According to r²SCAN+rVV10, tetragonal BaCoPtP<sub>2</sub> (space group I-4m2, No. 119) has a theoretical energy gap of 0.00 eV. According to HSEsol, GaAlB3N5 (space group R3m) (+0.75% biaxial strain in the (0001) plane) has a theoretical energy gap of 3.69 eV. At the HSE06+D3(BJ) level, BaSr3Te2Br4 (space group Pm) shows a theoretical energy gap of 3.46 eV. At the PBEsol+D3 level, tetragonal CaMgAu<sub>2</sub>Si (space group I-4m2, No. 119) shows a theoretical energy gap of 0.00 eV. At the AM05 level, monoclinic K<sub>2</sub>AcLaO<sub>4</sub> (space group P2/m, No. 10) shows a theoretical energy gap of 3.47 eV. According to HSE06, tetragonal AlInN<sub>2</sub> (space group P-4m2, No. 115) has a theoretical energy gap of 2.25 eV. Experiment gives Al0.5In0.5N (alloy, wurtzite, P63mc) an optical gap of 2.56 eV (film, sputtered on sapphire, degenerate n-type 10^20-10^21 cm-3, Burstein-Moss shifted). At the HSE06 level, tetragonal CaSc<sub>2</sub>Rh<sub>3</sub> (space group P4/mmm, No. 123) (on the lattice of CaSc2Pt3) shows a theoretical energy gap of 0.00 eV. According to HSE06, rhombohedral W<sub>3</sub>P<sub>2</sub>N (space group R32, No. 155) has a theoretical energy gap of 0.00 eV.